DFT results

* HfW3C4(010) slab [C2/m, #12], 7.8 Å film: r²SCAN density of states N(E) averaged over approximately EF ± 0.2 eV 0.445 states/eV per atom
* ScNi2P2 [I4/mmm], (100) surface, 3.7 Å film: r²SCAN surface energy per unit area 1.68 J/m^2
* SrH12O6Cl2 [P321, #150]: HISS computed max. energy gap near EF 7.192 eV, computed highest occupied to lowest unoccupied eigenvalue gap 7.192 eV
* SrPd6Si4 [P-6m2, #187], platinum atom occupying a palladium lattice site (12-fold site), 1 in 18: PBEsol energy of substitution -0.20 eV
* Zn5SeTe4 [I-4m2], (100) surface, 8.5 Å film: PBEsol electron affinity (EA) 3.58 eV
* Hf2SnSe6 [C2/m], sheet, 1 layer: optB86b-vdW electron affinity (EA) 5.46 eV
* NbW [Cmmm], (010) surface, 11.3 Å film: r²SCAN mean nearest-neighbour (NN) spacing 2.751 angstrom, z_max − z_min of the slab's atomic positions 9.186 angstrom, minimum interatomic distance 2.683 angstrom
* Si2GeSn [P1, #1], magnesium atom occupying a tin lattice site (next to 4 Si), 1 in 8: LDA (remark: doubtful) computed highest occupied to lowest unoccupied eigenvalue gap 0.143 eV
* perovskite SrHfS3 [Pnma, #62], potassium atom occupying a strontium lattice site, 1 in 8: PBEsol (remark: doubtful) energy of substitution 3.37 eV
* Ba2Pd4AuGe3 [P-4m2, #115]: PBEsol density of states N(E) averaged over approximately EF ± 0.4 eV 0.545 states/eV per atom
* BaMg2Au, (001) thin film, about 13 Å thick (on the ordered crystal's own axes), with Cd for the outermost Mg: HSEsol workfunction 3.40 eV
* AuCu4Sn3 [Pmm2, #25], platinum atom occupying a gold lattice site, 1 in 4: vdW-DF-cx (remark: doubtful: it includes the strain energy of another functional's geometry) energy of substitution 0.15 eV